{"formula": "NiPtRhFe", "sg": "Pmmm", "xc": "OFR2", "magnetic moment per atom [Bohr magnetons per atom]": 1.23}
{"formula": "CdMoF6", "sg": "R-3", "case": "+1.6% biaxial strain in the (0001) plane, other dimensions held", "xc": "r2SCAN+rVV10", "maximum atom-resolved spin moment [μ_B]": 1.280, "E_strain [meV/atom]": 1.172, "half-trace of the in-plane stress tensor (compression negative) [GPa]": 0.775}
{"formula": "BaCu2As2", "sg": "P4/nmm", "xc": "r2SCAN", "atomic volume [Å3/atom]": 19.9}
{"formula": "C2H7N3O2", "sg": "P-1", "case": "biaxial ε∥ = +2.4%, (010) plane", "xc": "HSE06+D3", "remark": "doubtful: two programs disagree under rVV10", "hole effective mass mh* harmonically averaged over directions [m0]": 3.897}
{"formula": "Ga4Pd2Sc", "sg": "R-3m", "case": "under uniaxial strain of -1% in the [11-20] direction", "xc": "HSE06", "mean density of states in a window of roughly ±0.2 eV centred on EF [states/eV per atom]": 0.272, "E_strain [meV/atom]": 0.524, "longitudinal stress in uniaxial tension (+) or compression (−) [GPa]": -1.053}
{"formula": "PbCuAu2S4", "sg": "I-42m", "xc": "PBEsol", "formation enthalpy [eV per atom]": -0.07}
{"formula": "Pb4Fe", "sg": "P4/mcc", "xc": "PBEsol+SOC", "maximum atom-resolved spin moment [μ_B]": 2.132, "max. abs. orbital moment on a single atom [μ_B]": 0.279}
{"formula": "HgLiFrSe2", "sg": "I-4m2", "xc": "r2SCAN", "atomic volume [Å3/atom]": 29.6}
{"formula": "L12 InAg3", "case": "under uniaxial strain of +2.4% in the [110] direction", "xc": "vdW-DF2", "mean density of states in a window of roughly ±0.2 eV centred on EF [states/eV per atom]": 0.350, "Fermi-surface average of vF [10⁵ m/s]": 10.78, "E_strain [meV/atom]": 0.179, "longitudinal stress in uniaxial tension (+) or compression (−) [GPa]": 0.401}
{"formula": "HP1-SiS2", "case": "under uniaxial strain of -1.2% in the [001] direction", "xc": "PBEsol0", "theoretical band gap [eV]": 4.93}
{"formula": "CdPb4S3Se2", "sg": "I4/mmm", "xc": "TASK", "electron effective mass [m0]": 0.25}
{"formula": "H5NCl2", "sg": "Imm2", "xc": "PBEsol+D3", "compression modulus [GPa]": 24}
{"formula": "Cu2Au8Mn", "sg": "C2/m", "case": "biaxial ε∥ = +0.75%, (100) plane", "xc": "PBEsol", "mean density of states in a window of roughly ±0.4 eV centred on EF [states/eV per atom]": 0.322, "near-EF spin polarization [%]": -7.74, "maximum atom-resolved spin moment [μ_B]": 4.025, "E_strain [meV/atom]": 0.611, "half-trace of the in-plane stress tensor (compression negative) [GPa]": 0.789}
{"formula": "CTe2", "sg": "Pbcn", "xc": "HSE06+D3", "remark": "doubtful", "electron effective mass [m0]": 0.74}
{"formula": "Ni4NbHf2Ge4", "sg": "Immm", "xc": "MACE-MPA-0 (machine-learned potential)", "polycrystalline shear modulus in the Voigt-Reuss-Hill approximation [GPa]": 86.76, "polycrystalline Young's modulus (Hill) [GPa]": 223.2, "Poisson's ratio from the Hill-averaged bulk and shear moduli": 0.286, "longitudinal wave speed cL in a polycrystal [km s⁻¹]": 5.383, "isotropic aggregate VS [km s⁻¹]": 2.946, "elastic-constant Debye temperature TD [K]": 399.0}
{"formula": "Ti2RuRh5", "sg": "I4/mmm", "xc": "PET-OMAD-S (machine-learned potential)", "c44 [GPa]": 168.6, "Poisson's ratio from the Hill-averaged bulk and shear moduli": 0.273, "longitudinal wave speed cL in a polycrystal [km s⁻¹]": 6.150, "isotropic aggregate VS [km s⁻¹]": 3.436, "elastic-constant Debye temperature TD [K]": 476.1}
{"formula": "PbFe", "sg": "P6/mmm", "xc": "MS2", "mean density of states in a window of roughly ±0.2 eV centred on EF [states/eV per atom]": 0.525, "near-EF spin polarization [%]": -7.95, "maximum atom-resolved spin moment [μ_B]": 2.435}
{"formula": "Nb2WTaSi4As4", "sg": "I4mm", "xc": "PET-OMat-S (machine-learned potential)", "remark": "without LO-TO splitting", "highest optical phonon frequency at Γ [cm⁻¹]": 460}
{"formula": "ZrMn2CSi", "sg": "Cmcm", "case": "AFM, alternating (100) planes", "xc": "r2SCAN", "calculated density [g/cm^3]": 6.232, "⟨dNN⟩ [Å]": 2.057}
{"formula": "rock-salt ScSb", "xc": "HISS", "compression modulus [GPa]": 73, "lab value": "bulk modulus = 58 GPa"}
{"formula": "ZnNi6Mn", "sg": "P-6m2", "xc": "PBEsol+DMFT", "theoretical band gap [eV]": 0.00}
{"formula": "AlCuFe", "sg": "P4/nmm", "case": "spiral magnetic structure, 90° turn angle", "xc": "PBEsol", "magnetic moment per atom [Bohr magnetons per atom]": 0.00}
{"formula": "PtTi2ZrSi4", "sg": "Pm", "case": "biaxial ε∥ = -0.8%, (001) plane", "xc": "AM05", "mean density of states in a window of roughly ±0.2 eV centred on EF [states/eV per atom]": 0.501}
{"formula": "CsBe4As3", "sg": "P4/mmm", "case": "+3% uniaxial strain along [001]", "xc": "HSE06", "theoretical direct gap Eg,dir [eV]": 1.393, "hole effective mass mh* harmonically averaged over directions [m0]": 0.275, "E_strain [meV/atom]": 3.591, "longitudinal stress in uniaxial tension (+) or compression (−) [GPa]": 2.040}